Computed values

Task: estimate the PBEsol on HSE06 geometries result for the model's 97 Si atoms bonded to four Si in the Si in a stack of SiO2/Si(110) (remark: atoms' shifts narrowly missed their lab check; one small model of the interface; the frozen core made Si's shifts 12% too large in test molecules).
Answer: mean Si 2p chemical shift (initial state) from the average binding energy in the bulk-like Si region -0.02 eV, lower end of the range of initial-state Si 2p binding energy shifts from the average line inside the Si -0.37 eV and max initial-state ΔE_B(Si 2p) relative to the mean E_B inside the Si 0.19 eV

Q: What does PBEsol on HSE06 geometries give for the model's 88 Si atoms bonded to four Si in the Si in a stack of HfSiO4/Si(001) (remark: atoms' shifts narrowly missed their lab check; one small model of the interface; the frozen core made Si's shifts 12% too large in test molecules)?
A: The mean Si 2p chemical shift (initial state) from the average binding energy in the bulk-like Si region is -0.04 eV, the lower end of the range of initial-state Si 2p binding energy shifts from the average line inside the Si is -0.54 eV and the max initial-state ΔE_B(Si 2p) relative to the mean E_B inside the Si is 0.23 eV.

Q: What does PBEsol on HSE06 geometries give for the model's 17 Si atoms bonded to four O in the amorphous SiO2 in a stack of SiO2 on a 4H-SiC(11-20) substrate (remark: atoms' shifts narrowly missed their lab check; one small model of the interface; the frozen core made Si's shifts 12% too large in test molecules; includes this model's interface dipole)?
A: The mean initial-state Si 2p binding-energy shift (relative to the mean line inside the 4H-SiC) is 0.77 eV, the lowest initial-state Si 2p binding-energy shift (relative to the mean line inside the 4H-SiC) is 0.45 eV and the highest initial-state Si 2p binding-energy shift (relative to the mean line inside the 4H-SiC) is 1.08 eV.